{"formula": "Zr3Pd2PtIn3", "sg": "P-62m", "case": "on the lattice of Ti3Pd2PtIn3", "xc": "TASK", "remark": "doubtful", "density of electronic states g(E) within roughly 0.2 eV on either side of the Fermi level [states/eV per atom]": 0.591}